DFT results

1. α-cristobalite SiO2(101) at a single-silanol coverage of 4.9 groups/nm², etch step (*NH)SiF(CH3)2 + H2O(g) → *NH2 + SiF(CH3)2(OH)(g) (H2O breaking the last Si-N back bond), 1.63 nm² cell: transition-state theory on HSE06-D3(BJ)//r²SCAN+rVV10 with a ωB97M-V cluster correction (remark: r2SCAN+rVV10 missed its lab check on barriers) log₁₀ of the barrier-crossing rate (s⁻¹ per free site) from the gas phase at 25 °C and 1 Torr -10.1, log₁₀ of the barrier-crossing rate (s⁻¹ per free site) from the gas phase at 250 °C and 1 Torr -4.8, log₁₀ of the barrier-crossing rate (s⁻¹ per free site) from the gas phase at 600 °C and 1 Torr -1.8, log10 k (k in s⁻¹, reaction from the adsorbed state, 25 °C) -6.9, log10 k (k in s⁻¹, reaction from the adsorbed state, 250 °C) 1.6, log10 k (k in s⁻¹, reaction from the adsorbed state, 600 °C) 6.1
2. α-Al2O3 (0001), clean surface, etch step Cl2(g) → Cl (on 1 Al) + Cl (on 1 O), with the surface's O-Al formed (Cl2 breaking its Cl-Cl bond), 1.37 nm² cell: transition-state theory on r²SCAN+rVV10 (remark: not checked against measurements) log10 r (r in s⁻¹ per free site) from the gas phase at 1 Torr, 250 °C 4.3, log10 r (r in s⁻¹ per free site) from the gas phase at 1 Torr, 600 °C 3.6, log10 of the surface reaction rate constant in s⁻¹ at 25 °C, from the adsorbed state 5.7, log10 of the surface reaction rate constant in s⁻¹ at 250 °C, from the adsorbed state 8.5, log10 of the surface reaction rate constant in s⁻¹ at 600 °C, from the adsorbed state 10.1
3. (110) surface of silicon with every outermost atom terminated by a single hydrogen atom, etch step (*Si)Si(OH)3 + HF(g) → *SiH + SiF(OH)3(g) (HF breaking the last Si-Si back bond; once the site has reacted with 2 H2O), 1.25 nm² cell: transition-state theory on r²SCAN+rVV10 (remark: this method missed its lab check on barriers) log₁₀ of the barrier-crossing rate (s⁻¹ per free site) from the gas phase at 25 °C and 1 Torr -15.0, log₁₀ of the barrier-crossing rate (s⁻¹ per free site) from the gas phase at 250 °C and 1 Torr -7.4, log₁₀ of the barrier-crossing rate (s⁻¹ per free site) from the gas phase at 600 °C and 1 Torr -3.3, log10 k (k in s⁻¹, reaction from the adsorbed state, 25 °C) -13.1, log10 k (k in s⁻¹, reaction from the adsorbed state, 250 °C) -2.2, log10 k (k in s⁻¹, reaction from the adsorbed state, 600 °C) 3.6
4. H-terminated Ge(001)-(2×1), reaction AsH3(g) + H* → AsH2* + H2(g) (exchange with a surface group; the two bonds swap partners) at a surface Ge atom, 2.56 nm² cell: transition-state theory on ωB97M-V//r²SCAN+rVV10 (remark: not checked against measurements) log10 r (r in s⁻¹ per free site), from the gas phase at 1 Torr and 300 °C -15.6, log10 r (r in s⁻¹ per free site), from the gas phase at 1 Torr and 400 °C -12.8, log10 r (r in s⁻¹ per free site), from the gas phase at 1 Torr and 500 °C -10.7, log10 of the surface reaction rate constant in s⁻¹, starting from the adsorbed state, at 300 °C -8.0, log10 of the surface reaction rate constant in s⁻¹, starting from the adsorbed state, at 400 °C -5.0, log10 of the surface reaction rate constant in s⁻¹, starting from the adsorbed state, at 500 °C -2.7